DFT results

| Compound | Space group | System | Theory | Remark | Energy of formation [eV] |
|---|---|---|---|---|---|
| Pt9In2Bi | P4/mmm | neutral Pt vacancy (site 2 of 4), 24-atom cell, from the pure elements | mBEEF | doubtful: it includes the strain energy of another functional's geometry | 0.83 |
| Ca2RhIn3 intermetallic | P63/mmc | neutral vacancy on the calcium sublattice, 36-atom cell, from the pure elements | PBEsol | - | 2.23 |
| Pb3SnSe3Te | Amm2 | neutral Se vacancy (next to 4 Pb and 2 Sn), 32-atom cell, from the pure elements | r2SCAN | - | 2.49 |
| TiMo2Si2C5 | R3m | neutral vacancy on the molybdenum sublattice (site 2 of 2), 40-atom cell, from the pure elements | r²SCAN+SOC | - | 2.89 |
| Zr5Ge3O | P63/mcm | neutral vacancy on the zirconium sublattice (17-fold site), 36-atom cell, from the pure elements | r²SCAN+D3(BJ)-ATM | - | 2.83 |
| titanium manganese telluride Ti2MnTe6 | P-3m1 | neutral vacancy on the tellurium sublattice (site 1 of 3), 36-atom cell, from the pure elements | r²SCAN+rVV10 | - | 0.97 |
| In4Ga2AlP7 | Cm | neutral Al-on-P antisite (site 3 of 7), 42-atom cell, from the pure elements | MS1 | doubtful: it includes the strain energy of another functional's geometry | 3.06 |
| Mo3Ni | Pm-3n | neutral Ni vacancy, 32-atom cell, Mo-rich | PBEsol | - | 2.98 |
| FeAlSi | I4mm | neutral Al vacancy, 27-atom cell, from the pure elements | HSE06 | doubtful: it includes the strain energy of another functional's geometry | 1.75 |
| magnesium yttrium sulfide MgY8S4 | C2/m | neutral magnesium on the yttrium site (site 1 of 2), 26-atom cell, from the pure elements | PET-MAD-S 1.6 (machine-learned potential) | - | 1.24 |
| K2Li2HfSe4 | C2/m | neutral Se vacancy (3-fold site), 27-atom cell, from the pure elements | mBEEF | doubtful: it includes the strain energy of another functional's geometry | 3.91 |
| HfPt4Se9Te | P3m1 | neutral Pt vacancy (site 4 of 4), 45-atom cell, from the pure elements | rev-vdW-DF2 | doubtful: it includes the strain energy of another functional's geometry | 3.02 |